First-principles data

| Crystal | Symmetry | Case | Method | Remark | Result | measured |
|---|---|---|---|---|---|---|
| SnAg<sub>2</sub>BaS<sub>2</sub>Se<sub>2</sub> | C2 | (001) biaxial strain, ε<sub>∥</sub> = +2%, ε<sub>⊥</sub> = 0 | DFT-HSE06 | - | computed band-gap energy 1.29 eV | - |
| B3As2Sb | I-4m2 | +2% biaxial strain in the (001) plane, other dimensions held | WC | - | elastic strain energy 10.64 meV/atom; mean in-plane stress σ<sub>∥</sub> (positive = tensile) 5.655 GPa | - |
| B2 NiMn | Pm-3m | +3% uniaxial strain along [111] | r2SCAN+SOC | - | computed band-gap energy 0.00 eV | unstrained NiMn (L1_0, P4/mmm): band gap = 0 eV (a metal, no gap) |
| IrPt3 | Cmmm | - | DFT-r2SCAN | - | mass density 21.50 g/cm³; mean distance to the closest neighbouring atom 2.762 angstrom; a-axis lattice constant 5.525 angstrom; b 7.802 angstrom; c 2.785 angstrom; average distance from the Pt site to its 12 nearest neighbors 2.769 angstrom | - |
| InAg | I4<sub>1</sub>/amd | - | DFT-r2SCAN | - | mean atomic volume 20.5 A^3/atom | - |
| MgBaB2O5 | C2 | (100)-plane biaxial strain: +1% | DFT-PBEsol | - | mean atomic volume 13.1 A^3/atom | - |
| Ba2InAlO5 | Imma | - | SCAN+rVV10 | doubtful: it includes the strain energy of another functional's geometry | formation energy -2.92 eV per atom | - |
| Pt<sub>2</sub>Ir | C2/m | - | DFT-r2SCAN | - | computed band-gap energy 0.00 eV | - |